Simulation summary

Crystal; Space group; Case; Theory; Result; observed
SrMg6Au4; P-6m2, No. 187; -; r2SCAN; "a-axis lattice constant 7.838 Å; lattice parameter c 4.359 Å"; -
Pd12SnBiAs2; P2/m; -; PBEsol; "ρ_calc 11.67 g/cm3; average nearest-neighbor distance 2.616 Å; a-axis lattice constant 7.669 Å; cell length b 4.469 Å; lattice parameter c 7.728 Å; angle between the a and c axes of the conventional cell 109.5 deg"; -
Ti2InN; R-3m, No. 166; (11-20)-oriented surface, d_slab = 9.2 Å; r2SCAN; calculated energy gap 0.00 eV; bulk Ti2InN (Cr2AlC type, P63/mmc): band gap 0 eV (a metal, no gap)
Ga4N3P; I-42m; neutral P vacancy, 32-atom cell; r2SCAN; "average displacement of first-nearest-neighbor atoms away from the defect site -0.170 Å; maximum change in position of a host atom 0.173 Å"; -
ordered Mg0.5Zn0.5Se; Pmc21, No. 26; point defect P_Se (site 2 of 2), 1 in every 16 substituted; PBEsol; substitution energy E_sub 2.45 eV; -
RhIn2; -; (10-10) film, about 13 Å thick; HSE12s; near-Fermi-level density of states (DOS, window half-width ≈ 0.2 eV) 0.379 states/eV per atom; -
RhCoNiAl3; P4mm; -; r2SCAN; "near-Fermi-level density of states (DOS, window half-width ≈ 0.2 eV) 0.298 states/eV per atom; spin polarization near E_F 23.07 %; largest local spin magnetic moment μ_spin 0.779 μ_B"; -
InNbO3; -; neutral In vacancy in a sheet, 30-atom cell; r2SCAN; net magnetic moment of the simulation cell (spin only) 1 μ_B; -